## Li2FeF4 (space group Cmcm)
r²SCAN+U results
ρ: 3.72 g/cm³
energy relative to the most stable decomposition products: 58 meV/atom